Computed values

Crystal	Symmetry	Functional	Modulus of rigidity [GPa]	Elastic modulus [GPa]
cubic Co2ScSi	Fm-3m	r2SCAN	99	248
orthorhombic CaBaSi	Pnma	r2SCAN	20	51
tetragonal MnBeO2	P41212	r2SCAN+U	59	156
Mn3Co3Ga2	Pmmm	r2SCAN	58	146
B20 manganese monogermanide	-	PBEsol	81	205
RbBC7	Ama2	r2SCAN+rVV10	66	164
hexagonal Nb2CN	P63/mmc	PBEsol	210	517
tetragonal Ni5SbS2	I4/mmm	r2SCAN	23	59